Simulation summary

Task: estimate the PBEsol result for brizziite (NaSbO3) (+1% equibiaxial strain in (0001)).
Answer: m_e* 0.38 m0

Q: What does PBE give for YFeS3 (space group Pm-3m)?
A: The calculated bandgap is 0.00 eV.